Simulation summary

Task: estimate the WC result for In$_{2}$GaSb$_{2}$Bi (Imm2, No. 44).
Answer: cell volume per atom 33.5 A^3/atom

Q: What does PBE give for MgZnO$_{2}$ (R$\bar{3}$m, No. 166) (uniaxial strain ε = -2% along [1$\bar{1}$00])?
A: The cell volume per atom is 9.8 A^3/atom.

Task: estimate the PET-OMAD-S+D3(BJ) (machine-learned potential) result for SbInSe$_{2}$Te (R3m, No. 160).
Answer: incompressibility 51 GPa

Task: estimate the PET-OMat-S (machine-learned potential) result for NaLaBiI (P4/mmm, No. 123).
Answer: cell volume per atom 36.4 A^3/atom

Q: What does PBE give for Cs$_{3}$LuCl$_{3}$Br$_{3}$ (R3m, No. 160) (P = 1 GPa)?
A: The cell volume per atom is 41.3 A^3/atom.

Task: estimate the SevenNet-0 (machine-learned potential) result for Hf$_{3}$TiO$_{8}$ (Amm2, No. 38).
Answer: formation energy from the elements -3.37 eV atom⁻¹

Q: What does PBE give for InLiO (P$\bar{4}$2m, No. 111)?
A: The DOS near E$_{F}$ (about ±0.4 eV) is 0.274 states/eV per atom.

Task: estimate the PBEsol result for Nd$_{2}$V$_{2}$O$_{7}$ (Fd$\bar{3}$m, No. 227).
Answer: net magnetic moment μ 0.73 μB per atom